{"formula": "KPO3", "sg": "R3m", "xc": "LDA", "calculated energy gap [eV]": 2.91}
{"formula": "Co", "sg": "Pm3̄n, no. 223", "xc": "r2SCAN+rVV10", "calculated energy gap [eV]": 0.00, "measured": "Co (phase not stated): band gap 0 eV (a metal, no gap)"}